QSGW gives Pb2MgTeO6 [R3] a least direct gap by QSGW of 5.94 eV.
QSGW gives CdI2-type magnesium chloride a least direct gap by QSGW of 9.67 eV. In experiments on MgCl2 (R-3m), the band gap is 9.2 eV.